Q: What does AFQMC on cohesion (with the RPA's size correction) give for BiAl(BO3)2 (C2)?
A: The cohesive energy by AFQMC is 5.94 eV per atom and the share of the cohesive energy that comes from correlation is 31.8 %.